When skutterudite Co2Sn3Se3 is calculated with r²SCAN, the average volume per atom is 20.8 A^3/atom.